{"formula": "bare Co(0001)", "case": "C atom (in C5MoO5; bonded to O and Mo; one of 3 alike) of the adsorbed product of the step Mo(CO)6 → Mo(CO)5* + CO*, coverage 1.19 per nm²", "xc": "RPBE ΔSCF on r²SCAN+rVV10 geometries", "remark": "not checked against measurements; the product may have lower forms", "C 1s core-level shift (work function of the adsorbate-free surface added) with respect to C bound to O and Mo in gaseous molybdenum hexacarbonyl [eV]": -2.66}
{"formula": "V_O in amorphous Ga-Zn-O (Ga:Zn = 2:1 at. ratio)", "case": "mean over sites", "xc": "HSE06 + transition-state theory with r²SCAN prefactors", "remark": "a learned potential made the glass; not checked against measurements; in r2SCAN it would probably ionise first at most sites; a larger cell would probably lower r2SCAN's barrier at some sites", "log10 of the vacancy hop rate (s⁻¹), lowest-barrier hop, charge state 0, 100 °C": -11.1, "log10 of the vacancy hop rate (s⁻¹), lowest-barrier hop, charge state 0, 400 °C": 0.0}